{"formula": "Nb3Sb2Te5", "sg": "I-43m", "xc": "r2SCAN+rVV10", "modulus of elasticity in shear [GPa]": 73, "Young's modulus of elasticity [GPa]": 176}
{"formula": "Ag3HPd", "sg": "P4/mmm", "xc": "DFT-r2SCAN", "calculated density [g cm⁻³]": 10.33, "energy relative to competing phases [meV per atom]": 17, "DOS at EF [per eV per atom]": 0.20}